First-principles data

| compound | case | theory | remark | molecular ΔE_ads (negative for binding) [eV] |
|---|---|---|---|---|
| clean (100)-oriented TiN surface | Mo(CO)6 adsorbed on a full inhibitor layer of butylamine (bound by BuNH2 → C4H10N* + ½ H2; 5.6 per nm²), 1.78 nm² cell | rev-vdW-DF2//r2SCAN+rVV10 | not checked against measurements; its electronic state is in doubt | -0.26 |